DFT results

Crystal & Space group & System & Theory & Remark & Result \\
\hline
MnP-type NiSi & Pnma & (100) surface, 13.0 Å film & DFT-r2SCAN & - & average DOS within approximately ±0.2 eV of the Fermi level 0.406 states/eV per atom \\
tetragonal TaMoCuAl$_5$ & P4/mmm & Ge substituting for Al (Ge$_{Al}$) (next to 6 Al, 2 Cu, 2 Mo and 2 Ta), 1 out of 20 & revTPSS & - & average DOS within approximately ±0.4 eV of the Fermi level 0.306 states/eV per atom \\
cubic CsRbSnCl$_6$ & F-43m & - & DFT (LDA) & doubtful: it includes the strain energy of another functional's geometry & formation energy -1.7 eV per atom \\
TiBr$_3$ & - & 2D sheet & DFT-PBE & doubtful: a reported test of magnetic order or of stability may not show what is said of it & height difference Δz between the highest and lowest atoms 3.010 Å \\
trigonal PtOSe & P3m1 & - & rVV10 & - & G$_{Hill}$ 43.11 GPa; modulus of elasticity (Hill average) 110.9 GPa; c$_{11}$ 211.6 GPa; c$_{12}$ 74.34 GPa; c$_{13}$ 51.70 GPa; c$_{33}$ 85.86 GPa \\
(11-20) trigonal ScGaN$_2$ surface & P3m1 & t$_{film}$ = 5.0 Å & LAK & - & conduction band minimum below the vacuum level 2.8 eV \\
HfTi2VO8 & Pm & neutral O vacancy (site 8 of 8), 24-atom cell & DFT-HSE06 & - & calculated E$_{gap}$ (HOMO-LUMO) 1.633 eV; cell spin magnetic moment 2 μ_B; maximum atom-resolved spin moment 0.980 μ_B \\
(11-20) rhombohedral InGaTe$_2$ surface & R-3m & t$_{film}$ = 6.4 Å & BLYP & - & work function Φ 4.1 eV \\
cubic Al$_3$InP$_4$ & P-43m & neutral In on the Al site (In$_{Al}$), simulation box of 32 atoms & PBE0@PBE & - & calculated largest spacing between adjacent energy levels near the Fermi level 2.934 eV; calculated E$_{gap}$ (HOMO-LUMO) 2.934 eV \\
1T-HfS$_2$ & - & 2D sheet, 1 ML & PBE0@PBE & - & conduction band minimum below the vacuum level 4.4 eV \\
monoclinic In$_2$GaSe$_2$S & Cm & 2D sheet, 1 ML & PBE+D3(BJ) & - & formation energy -0.5 eV per atom \\
monoclinic Sb$_4$SeTe$_5$ & C2/m & 2D sheet, 2 monolayers & PBEsol+D3 & - & conduction band minimum below the vacuum level 4.5 eV \\
Ta2AsP & Imm2 & (010) surface, 6.8 Å film & DFT-PBE & doubtful: it includes the strain energy of another functional's geometry & E$_{surf}$ 2.5 J/m2 \\
InGa3AlP5 & R3m & - & DFT-PBEsol & - & B$_0$ 80 GPa \\
rhombohedral In$_2$CTe & R3m & - & PBEsol+D3 & - & average DOS within approximately ±0.4 eV of the Fermi level 0.047 states/eV per atom \\
L12 PtAu$_3$ & - & - & DFT-PBEsol & - & average volume per atom 16 Å^3/atom \\